Calculated properties

Bi2La [I4/mmm] was studied in r²SCAN+rVV10, where its ΔHf equals -0.7 eV atom⁻¹.
NaKS [Pnma] was studied in r²SCAN+rVV10, where its ΔHf equals -1.3 eV atom⁻¹.